Simulation summary

Q: What does r²SCAN+rVV10 give for Ca₃Se₂S (space group Cc, No. 9)?
A: The LTC in the direction of easiest heat flow at room temperature from the phonon Boltzmann equation at the r2SCAN level is 3.12 W/mK.